DFT results

| Compound | Symmetry | Theory | Volume [Å³/atom] |
|---|---|---|---|
| CdZn₂O₃ | I4/mmm | MACE-MPA-0 (machine-learned potential) | 11.5 |